Calculated properties

F on O's site in amorphous In-Ga-Zn oxide (In:Ga:Zn = 1:1:2), at an O site originally bonded to Ga at 1.79 Å, Ga at 1.85 Å, Zn at 1.94 Å; HISS (remark: a learned potential made the glass; not checked against measurements; one site in one model); reaction energy for filling the oxygen vacancy with ½F₂ (charge state 0 → +1, Fermi level at the CBM, negative if favorable) -3.82 eV; reaction energy for filling the oxygen vacancy with ½F₂ (charge state +2 → +1, Fermi level at the CBM, negative if favorable) -4.59 eV
F dopant at the O site of amorphous Ga-Zn-O with cation ratio Ga:Zn = 1:5, at an O site originally bonded to Zn at 1.88 Å, Zn at 1.90 Å, Ga at 1.98 Å; HSE06 (remark: a learned potential made the glass; not checked against measurements; one site in one model); reaction energy for filling the oxygen vacancy with ½F₂ (charge state 0 → +1, Fermi level at the CBM, negative if favorable) -4.01 eV; reaction energy for filling the oxygen vacancy with ½F₂ (charge state +2 → +1, Fermi level at the CBM, negative if favorable) -4.72 eV
N dopant at the O site of amorphous Ga-Zn-O with cation ratio Ga:Zn = 1:1, at an O site originally bonded to Ga at 1.84 Å, Ga at 1.89 Å, Zn at 1.91 Å; HISS (remark: a learned potential made the glass; not checked against measurements, and a related check on crystals missed; one site in one model); reaction energy for filling the oxygen vacancy with ½N₂ (charge state 0 → -1, Fermi level at the CBM, negative if favorable) -1.22 eV; reaction energy for filling the oxygen vacancy with ½N₂ (charge state +2 → -1, Fermi level at the CBM, negative if favorable) -3.30 eV
F on O's site in amorphous Ga2O3, at an O site originally bonded to Ga at 1.86 Å, Ga at 1.94 Å, Ga at 2.05 Å, Ga at 2.08 Å; DD-PBE0 (remark: a learned potential made the glass; not checked against measurements; one site in one model; a lower form of another sort isn't counted); reaction energy for filling the oxygen vacancy with ½F₂ (charge state 0 → +1, Fermi level at the CBM, negative if favorable) -2.83 eV; reaction energy for filling the oxygen vacancy with ½F₂ (charge state +2 → +1, Fermi level at the CBM, negative if favorable) -4.97 eV
Cl_O in amorphous In-Ga-Zn-O (In:Ga:Zn = 10:1:1), at an O site originally bonded to Ga at 1.86 Å, Ga at 1.87 Å, Zn at 1.97 Å; HSE06 (remark: a learned potential made the glass; not checked against measurements; one site in one model; includes a lasting rearrangement of the glass); reaction energy for filling the oxygen vacancy with ½Cl₂ (charge state 0 → +1, Fermi level at the CBM, negative if favorable) -2.98 eV; reaction energy for filling the oxygen vacancy with ½Cl₂ (charge state +2 → +1, Fermi level at the CBM, negative if favorable) -1.08 eV
one N atom replacing one O atom in a-InGaZnO₄, at an O site originally bonded to Ga at 1.89 Å, Zn at 1.95 Å, In at 2.12 Å; HSE06 (relaxed in HSE06) (remark: a learned potential made the glass; not checked against measurements, and a related check on crystals missed; one site in one model); reaction energy for filling the oxygen vacancy with ½N₂ (charge state 0 → -1, Fermi level at the CBM, negative if favorable) -0.20 eV; reaction energy for filling the oxygen vacancy with ½N₂ (charge state +2 → -1, Fermi level at the CBM, negative if favorable) -0.31 eV
F dopant at the O site of amorphous In-Ga-O with cation ratio In:Ga = 1:2, at an O site originally bonded to Ga at 1.84 Å, In at 2.11 Å, In at 2.19 Å; r²SCAN (remark: a learned potential made the glass; not checked against measurements; one site in one model); reaction energy for filling the oxygen vacancy with ½F₂ (charge state 0 → +1, Fermi level at the CBM, negative if favorable) -4.24 eV; reaction energy for filling the oxygen vacancy with ½F₂ (charge state +2 → +1, Fermi level at the CBM, negative if favorable) -5.30 eV
N dopant at the O site of amorphous In-Ga-O with cation ratio In:Ga = 2:1, at an O site originally bonded to In at 2.12 Å, In at 2.15 Å, In at 2.24 Å, In at 2.26 Å; DD-PBE0 (remark: a learned potential made the glass; not checked against measurements, and a related check on crystals missed; one site in one model); reaction energy for filling the oxygen vacancy with ½N₂ (charge state 0 → -1, Fermi level at the CBM, negative if favorable) -0.13 eV; reaction energy for filling the oxygen vacancy with ½N₂ (charge state +2 → -1, Fermi level at the CBM, negative if favorable) -0.62 eV
N on O's site in amorphous In-Ga-Zn oxide (In:Ga:Zn = 4:1:1), at an O site originally bonded to In at 2.08 Å, In at 2.12 Å, In at 2.13 Å; DD-PBE0 (remark: a learned potential made the glass; not checked against measurements, and a related check on crystals missed; one site in one model); reaction energy for filling the oxygen vacancy with ½N₂ (charge state 0 → -1, Fermi level at the CBM, negative if favorable) 1.46 eV; reaction energy for filling the oxygen vacancy with ½N₂ (charge state +2 → -1, Fermi level at the CBM, negative if favorable) 1.22 eV
F_O in amorphous In-Ga-Zn-O (In:Ga:Zn = 1:1:4), mean over sites; HSE06 (relaxed in HSE06) (remark: a learned potential made the glass; not checked against measurements; the sites that gave a value needn't be typical); reaction energy for filling the oxygen vacancy with ½F₂ (charge state 0 → +1, Fermi level at the CBM, negative if favorable) -4.24 eV; reaction energy for filling the oxygen vacancy with ½F₂ (charge state +2 → +1, Fermi level at the CBM, negative if favorable) -4.74 eV
N_O in amorphous In-Ga-Zn-O (In:Ga:Zn = 2:1:2), at an O site originally bonded to Zn at 1.93 Å, Zn at 1.93 Å, In at 2.16 Å, In at 2.22 Å; HSE06 (relaxed in HSE06) (remark: a learned potential made the glass; not checked against measurements, and a related check on crystals missed; one site in one model); reaction energy for filling the oxygen vacancy with ½N₂ (charge state 0 → -1, Fermi level at the CBM, negative if favorable) 0.05 eV; reaction energy for filling the oxygen vacancy with ½N₂ (charge state +2 → -1, Fermi level at the CBM, negative if favorable) -0.24 eV
N dopant at the O site of amorphous In-Ga-O with cation ratio In:Ga = 3:1, at an O site originally bonded to In at 2.06 Å, In at 2.07 Å, In at 2.10 Å; DD-PBE0 (remark: a learned potential made the glass; not checked against measurements, and a related check on crystals missed; one site in one model); reaction energy for filling the oxygen vacancy with ½N₂ (charge state 0 → -1, Fermi level at the CBM, negative if favorable) 1.38 eV; reaction energy for filling the oxygen vacancy with ½N₂ (charge state +2 → -1, Fermi level at the CBM, negative if favorable) 1.40 eV
one N atom replacing one O atom in a-In₂O₃, at an O site originally bonded to In at 2.10 Å, In at 2.18 Å, In at 2.21 Å, In at 2.22 Å; r²SCAN (remark: a learned potential made the glass; not checked against measurements, and a related check on crystals missed; one site in one model); reaction energy for filling the oxygen vacancy with ½N₂ (charge state +2 → -1, Fermi level at the CBM, negative if favorable) 2.95 eV
F on O's site in amorphous In-Ga-Zn oxide (In:Ga:Zn = 1:3:2), at an O site originally bonded to Ga at 1.82 Å, Ga at 1.88 Å, Zn at 1.94 Å; r²SCAN (remark: a learned potential made the glass; not checked against measurements; one site in one model); reaction energy for filling the oxygen vacancy with ½F₂ (charge state 0 → +1, Fermi level at the CBM, negative if favorable) -4.34 eV; reaction energy for filling the oxygen vacancy with ½F₂ (charge state +2 → +1, Fermi level at the CBM, negative if favorable) -5.00 eV
F_O in amorphous In-Ga-Zn-O (In:Ga:Zn = 2:1:1), mean over sites; HSE06 (relaxed in HSE06) (remark: a learned potential made the glass; not checked against measurements); reaction energy for filling the oxygen vacancy with ½F₂ (charge state 0 → +1, Fermi level at the CBM, negative if favorable) -4.35 eV; reaction energy for filling the oxygen vacancy with ½F₂ (charge state +2 → +1, Fermi level at the CBM, negative if favorable) -4.51 eV
N_O in amorphous In-Ga-Zn-O (In:Ga:Zn = 2:1:3), at an O site originally bonded to Zn at 1.94 Å, Zn at 1.97 Å, In at 2.12 Å, In at 2.27 Å; HISS (remark: a learned potential made the glass; not checked against measurements, and a related check on crystals missed; one site in one model); reaction energy for filling the oxygen vacancy with ½N₂ (charge state 0 → -1, Fermi level at the CBM, negative if favorable) 0.13 eV; reaction energy for filling the oxygen vacancy with ½N₂ (charge state +2 → -1, Fermi level at the CBM, negative if favorable) -0.19 eV
F_O in amorphous In-Ga-Zn-O (In:Ga:Zn = 1:4:1), at an O site originally bonded to Ga at 1.81 Å, Ga at 1.87 Å, Zn at 1.94 Å; HISS (remark: a learned potential made the glass; not checked against measurements; one site in one model); reaction energy for filling the oxygen vacancy with ½F₂ (charge state 0 → +1, Fermi level at the CBM, negative if favorable) -3.65 eV; reaction energy for filling the oxygen vacancy with ½F₂ (charge state +2 → +1, Fermi level at the CBM, negative if favorable) -4.67 eV
N dopant at the O site of amorphous Ga-Zn-O with cation ratio Ga:Zn = 5:1, at an O site originally bonded to Ga at 1.84 Å, Ga at 1.92 Å, Ga at 1.96 Å; DD-PBE0 (remark: a learned potential made the glass; not checked against measurements, and a related check on crystals missed; one site in one model); reaction energy for filling the oxygen vacancy with ½N₂ (charge state 0 → -1, Fermi level at the CBM, negative if favorable) -1.60 eV; reaction energy for filling the oxygen vacancy with ½N₂ (charge state +2 → -1, Fermi level at the CBM, negative if favorable) -2.96 eV
F on O's site in amorphous In-Ga oxide (In:Ga = 1:5), at an O site originally bonded to Ga at 1.80 Å, Ga at 1.85 Å, Ga at 1.95 Å; r²SCAN (remark: a learned potential made the glass; not checked against measurements; one site in one model); reaction energy for filling the oxygen vacancy with ½F₂ (charge state 0 → +1, Fermi level at the CBM, negative if favorable) -4.01 eV; reaction energy for filling the oxygen vacancy with ½F₂ (charge state +2 → +1, Fermi level at the CBM, negative if favorable) -5.48 eV
N_O in amorphous In-Ga-Zn-O (In:Ga:Zn = 2:3:1), at an O site originally bonded to Ga at 1.84 Å, Ga at 1.85 Å, In at 2.16 Å; DD-PBE0 (remark: a learned potential made the glass; not checked against measurements, and a related check on crystals missed; one site in one model); reaction energy for filling the oxygen vacancy with ½N₂ (charge state 0 → -1, Fermi level at the CBM, negative if favorable) -0.91 eV; reaction energy for filling the oxygen vacancy with ½N₂ (charge state +2 → -1, Fermi level at the CBM, negative if favorable) -2.17 eV
N dopant at the O site of amorphous In-Zn-O with cation ratio In:Zn = 5:1, at an O site originally bonded to Zn at 1.90 Å, In at 2.09 Å, In at 2.22 Å; r²SCAN (remark: a learned potential made the glass; not checked against measurements, and a related check on crystals missed; one site in one model); reaction energy for filling the oxygen vacancy with ½N₂ (charge state 0 → -1, Fermi level at the CBM, negative if favorable) 0.59 eV; reaction energy for filling the oxygen vacancy with ½N₂ (charge state +2 → -1, Fermi level at the CBM, negative if favorable) 3.63 eV
N on O's site in amorphous In-Ga-Zn oxide (In:Ga:Zn = 3:2:1), at an O site originally bonded to Ga at 1.87 Å, Zn at 2.04 Å, Zn at 2.09 Å, In at 2.10 Å; DD-PBE0 (remark: a learned potential made the glass; not checked against measurements, and a related check on crystals missed; one site in one model); reaction energy for filling the oxygen vacancy with ½N₂ (charge state 0 → -1, Fermi level at the CBM, negative if favorable) -0.36 eV; reaction energy for filling the oxygen vacancy with ½N₂ (charge state +2 → -1, Fermi level at the CBM, negative if favorable) -1.03 eV
N dopant at the O site of amorphous In-Zn-O with cation ratio In:Zn = 2:1, at an O site originally bonded to Zn at 1.96 Å, Zn at 2.04 Å, In at 2.13 Å, In at 2.20 Å; HISS (remark: a learned potential made the glass; not checked against measurements, and a related check on crystals missed; one site in one model); reaction energy for filling the oxygen vacancy with ½N₂ (charge state 0 → -1, Fermi level at the CBM, negative if favorable) 0.39 eV; reaction energy for filling the oxygen vacancy with ½N₂ (charge state +2 → -1, Fermi level at the CBM, negative if favorable) 0.35 eV
F_O in amorphous In-Ga-Zn-O (In:Ga:Zn = 1:2:1), at an O site originally bonded to Ga at 1.85 Å, Zn at 1.94 Å, In at 2.27 Å; HISS (remark: a learned potential made the glass; not checked against measurements; one site in one model); reaction energy for filling the oxygen vacancy with ½F₂ (charge state 0 → +1, Fermi level at the CBM, negative if favorable) -4.38 eV; reaction energy for filling the oxygen vacancy with ½F₂ (charge state +2 → +1, Fermi level at the CBM, negative if favorable) -6.15 eV
F_O in amorphous In-Ga-Zn-O (In:Ga:Zn = 3:1:1), at an O site originally bonded to In at 2.12 Å, In at 2.24 Å, In at 2.34 Å, In at 2.37 Å; HSE06 (relaxed in HSE06) (remark: a learned potential made the glass; not checked against measurements; one site in one model; a lower form of another sort isn't counted); reaction energy for filling the oxygen vacancy with ½F₂ (charge state 0 → +1, Fermi level at the CBM, negative if favorable) -4.52 eV; reaction energy for filling the oxygen vacancy with ½F₂ (charge state +2 → +1, Fermi level at the CBM, negative if favorable) -3.54 eV
F_O in amorphous In-Ga-Zn-O (In:Ga:Zn = 5:1:6), at an O site originally bonded to Zn at 1.99 Å, In at 2.05 Å, Zn at 2.12 Å, In at 2.31 Å; HISS (remark: a learned potential made the glass; not checked against measurements; one site in one model); reaction energy for filling the oxygen vacancy with ½F₂ (charge state 0 → +1, Fermi level at the CBM, negative if favorable) -4.50 eV; reaction energy for filling the oxygen vacancy with ½F₂ (charge state +2 → +1, Fermi level at the CBM, negative if favorable) -5.67 eV
N dopant at the O site of amorphous Ga-Zn-O with cation ratio Ga:Zn = 2:1, at an O site originally bonded to Ga at 1.89 Å, Ga at 1.93 Å, Ga at 1.96 Å; HSE06 (remark: a learned potential made the glass; not checked against measurements, and a related check on crystals missed; one site in one model; includes a lasting rearrangement of the glass); reaction energy for filling the oxygen vacancy with ½N₂ (charge state 0 → -1, Fermi level at the CBM, negative if favorable) -1.22 eV; reaction energy for filling the oxygen vacancy with ½N₂ (charge state +2 → -1, Fermi level at the CBM, negative if favorable) -0.86 eV
N_O in amorphous In-Ga-Zn-O (In:Ga:Zn = 3:1:2), at an O site originally bonded to Ga at 1.80 Å, In at 2.07 Å, In at 2.24 Å; HSE06 (relaxed in HSE06) (remark: a learned potential made the glass; not checked against measurements, and a related check on crystals missed; one site in one model); reaction energy for filling the oxygen vacancy with ½N₂ (charge state 0 → -1, Fermi level at the CBM, negative if favorable) 0.91 eV; reaction energy for filling the oxygen vacancy with ½N₂ (charge state +2 → -1, Fermi level at the CBM, negative if favorable) 1.17 eV
F dopant at the O site of amorphous In-Zn-O with cation ratio In:Zn = 1:2, at an O site originally bonded to Zn at 1.95 Å, Zn at 1.98 Å, In at 2.17 Å, In at 2.28 Å; r²SCAN (remark: a learned potential made the glass; not checked against measurements; one site in one model); reaction energy for filling the oxygen vacancy with ½F₂ (charge state 0 → +1, Fermi level at the CBM, negative if favorable) -5.19 eV; reaction energy for filling the oxygen vacancy with ½F₂ (charge state +2 → +1, Fermi level at the CBM, negative if favorable) -3.00 eV
N_O in amorphous In-Ga-Zn-O (In:Ga:Zn = 4:2:3), at an O site originally bonded to Ga at 1.80 Å, Zn at 1.89 Å, In at 2.14 Å; HISS (remark: a learned potential made the glass; not checked against measurements, and a related check on crystals missed; one site in one model); reaction energy for filling the oxygen vacancy with ½N₂ (charge state 0 → -1, Fermi level at the CBM, negative if favorable) -0.26 eV; reaction energy for filling the oxygen vacancy with ½N₂ (charge state +2 → -1, Fermi level at the CBM, negative if favorable) -1.18 eV